As2FeNaO7 (#4) | r²SCAN+U | V/N 13.1 Å3/atom